Calculated properties

| Compound | Case | Functional | Remark | Result |
|---|---|---|---|---|
| GaN | calcium on the gallium site paired with silicon on the gallium site (Ca_Ga–Si_Ga), ground-state structure at each charge state q | HSEsol | not checked against measurements | lowest principal value of the elastic dipole (positive if it expands the crystal) (charge 0) 3.0 eV; middle principal value of the elastic dipole (positive if it expands the crystal) (charge 0) 6.7 eV; highest principal value of the elastic dipole (positive if it expands the crystal) (charge 0) 10.8 eV |
| monoclinic ZrO2 | nickel on the zirconium site (Ni_Zr), total magnetic moment 2 μB for q = +2 and 1 μB for q = +1, metastable configuration at q = +1 | DD-r²SCAN | the same atoms are lower as another defect; such values missed their lab check | vertical emission energy if radiative (electron capture at charge +2) 4.03 eV |